First-principles data

With MACE-MPA-0 (machine-learned potential), we obtain for TaNbO₅ (Pmc2₁) an energy of mixing from Ta2O5 and Nb2O5 in the Pbam structure of 0.259 meV/atom.